We ran PET-OMat-S (machine-learned potential) on RuRh4Pt4 (space group I4/mmm) (remark: without LO-TO splitting) and found that its highest optical phonon frequency at Γ is 210 1/cm. When an aluminum substitutional on mercury in HgB$_4$O$_7$ (space group Pmn2$_1$) (1 out of 4) is calculated with WC, the calculated maximum gap around the Fermi energy is 2.047 eV and the calculated occupied-unoccupied gap is 0.000 eV. We ran LDA on an isolated sheet of Ga$_2$S$_2$Te (space group R$\bar{3}$m) (2L) and found that its DOS within ~0.2 eV of E$_F$ is 0.250 states/eV per atom. When CrB-type LaGa (space group Cmcm) is calculated with r²SCAN+SOC, the DOS within ~0.2 eV of E$_F$ is 0.762 states/eV per atom and the mean carrier speed at the Fermi energy is 2.254 10⁵ m/s.